DFT results

- TlZnVF6 (Imma): r2SCAN+U mean Bader basin volume (Tl) 34.8 Å³, mean Bader basin volume (Zn) 8.4 Å³, mean Bader basin volume (V) 7.7 Å³, mean Bader basin volume (F) 14.6 Å³
- Ca5Ag4Ga (P4/mmm): r2SCAN meta-GGA elastic constant (C11) 61.8 GPa, elastic constant (C12) 30.8 GPa, elastic constant (C13) 31.0 GPa, elastic constant (C33) 58.0 GPa, elastic constant (C44) 23.2 GPa, elastic constant (C66) 25.2 GPa
- tetragonal PuCaLi2S4 (#119): r2SCAN meta-GGA nearest neighbours (Pu–S) 2.63 Å, nearest neighbours (Ca–S) 2.74 Å, nearest neighbours (Li–S) 2.74 Å
- orthorhombic GaAu6Ag (#38): r2SCAN meta-GGA absorption of a small sphere in water (400 to 700 nm) 26 μm²/μm³, absorption of a small sphere in water (700 to 1350 nm) 1.9 μm²/μm³
- EuBi2 (I41/amd): r2SCAN+rVV10 band centre from the Fermi level (filled shells, Bi 6p) -2.57 eV
- SF6 (C2/m): r2SCAN+rVV10 gap slope with pressure 5.3 meV/GPa, calculated gap slope with log volume -0.07 eV, calculated least direct gap slope with log volume -0.19 eV, hydrostatic bulk modulus 12.7 GPa [measured: SF6 (phase not stated): bulk modulus = 2.62 GPa]
- tetragonal BiPd15Fe4 (#123): r2SCAN meta-GGA plasma frequency 3.19 eV, rms Fermi velocity 3.75 ×10⁵ m/s, resistivity times mean free path 24.6 ×10⁻¹⁶ Ω m², lowest plasma frequency 2.77 eV, highest plasma frequency 3.39 eV, resistivity times mean free path along best axis 21.4 ×10⁻¹⁶ Ω m²
- CrAmO6 (C2): r2SCAN+rVV10 electron mass within layers 6.3 m_e, electron density of states mass 5.0 m_e, effective density of conduction states at 300 K 2.8e+20 per cm³, distance to the next conduction band of its spin 0.56 eV, distance to the conduction bottom of the other spin 0.90 eV, hole mass 6.5 m_e